Simulation summary

1. KAgO2 (010) surface [P2_1/c, #14], t_film = 3.7 Å: DFT (PBEsol) surface energy γ 0.12 J/m²
2. lacunar spinel Mo4GaS8 (001) surface [F-43m, #216], t_film = 14.5 Å: MACE-MPA-0 (machine-learned potential) surface energy γ 0.55 J/m²
3. cuprite Cu2O (111) surface, t_film = 7.3 Å: DFT (r2SCAN) (remark: doubtful: it includes the strain energy of another functional's geometry) surface energy γ 0.98 J/m²
4. AlB2-type TiB2 [P6/mmm], (11-20) surface, 6.0 Å film: DFT-LDA (remark: doubtful: it includes the strain energy of another functional's geometry) surface energy γ 4.73 J/m²
5. Al5P3As2 (100) surface [Imm2, #44], t_film = 3.9 Å: PBE+D3(BJ) (remark: doubtful: it includes the strain energy of another functional's geometry) surface energy γ 0.93 J/m²
6. NaCrSe2 (11-20) surface [R-3m, #166], t_film = 3.7 Å: DFT (PBEsol) surface energy γ 0.52 J/m²
7. Ti2Nb3CN4 (010) surface [Immm, #71], t_film = 8.6 Å: DFT (PBEsol) surface energy γ 1.54 J/m²
8. wurtzite GaAs (11-20) surface, t_film = 10.0 Å: PET-OMat-S (machine-learned potential) surface energy γ 0.48 J/m² [experiment: GaAs (F-43m): surface energy = 0.73 J/m² (single crystal, (110) face, indentation bend fracture)]
9. wurtzite InN (10-10) surface [P6_3mc, #186], t_film = 9.1 Å: PET-MAD-S 1.6 (machine-learned potential) surface energy γ 1.40 J/m²
10. SiO2 (110) surface [I-4, #82], t_film = 6.3 Å: DFT (PBEsol) (remark: doubtful: it includes the strain energy of another functional's geometry) surface energy γ 1.70 J/m² [experiment: SiO2 (amorphous): mean surface energy = 0.27 J/m² (surface enthalpy)]
11. In2Al2S5O (100) surface [C2, #5], t_film = 13.6 Å: SevenNet-0 (machine-learned potential) surface energy γ 0.37 J/m²
12. CuGaPCl (11-20) surface [R3m, #160], t_film = 7.7 Å: DFT (PBE) surface energy γ 0.38 J/m²
13. Ti2RuAl (110) surface [P4/mmm, #123], t_film = 8.8 Å: MACE-MPA-0 (machine-learned potential) surface energy γ 1.73 J/m²
14. Ta2O5 (010) surface [Pmmn, #59], t_film = 13.1 Å: DFT (PBEsol) (remark: doubtful: it includes the strain energy of another functional's geometry) surface energy γ 0.86 J/m²
15. Li5AlO4 (010) surface [Pmmn, #59], t_film = 6.4 Å: WC (remark: doubtful: it includes the strain energy of another functional's geometry) surface energy γ 1.05 J/m²
16. L12 YIn3 (111) surface, t_film = 5.3 Å: DFT (PBE) (remark: doubtful: it includes the strain energy of another functional's geometry) surface energy γ 0.72 J/m²